DFT results

Crystal	Symmetry	System	Method	Remark	Result
hexagonal BBr3	#176	at 3 GPa	HSE06+D3	-	calculated Eg^dir 4.849 eV
tetragonal SrMgGaGe2	#119	-	HSE06	-	bulk modulus K 51 GPa
InP	-	+2% biaxial strain in the (110) plane	LDA+SOC	-	ΔE vs. the undeformed cell 8.345 meV per atom; mean in-plane normal stress in the tension-positive convention 2.660 GPa
CuAl5	Pmmm	-	HSE06	-	mean atomic volume 15.5 A^3/atom
tetragonal YHfRuAg	#99	-	r2SCAN+SOC	-	E_f -0.41 eV per atom
rhombohedral ordered In1.5Ga0.5S1.5Se1.5	#146	-1% biaxial strain in the (0001) plane	GGA-PBEsol	-	lowest zone-center optical phonon frequency (negative if imaginary) 47.98 1/cm
orthorhombic SrPb4SeS4	#44	-	GGA-PBEsol	-	mean atomic volume 26.5 A^3/atom
Mg5InZn	P4/mmm	-	r2SCAN+D3(BJ)	doubtful: the k-mesh, or the interpolation on it, may be too coarse	average DOS within approximately ±0.2 eV of the Fermi level 0.368 states/eV per atom